Calculated properties

Crystal, Symmetry, Method, Result
TaV3O7, No. 1, r²SCAN+U, mass density 6.20 g cm⁻³; energy relative to the most stable decomposition products 27 meV per atom
BeCoAlO4, No. 91, r²SCAN+U, V/N 8.1 A^3/atom
AuBe2(11-23) slab, No. 194, r2SCAN meta-GGA, E_surf 1.56 J/m2
VTc4Si3(211) slab, No. 140, r2SCAN meta-GGA, E_vac − EF 4.67 eV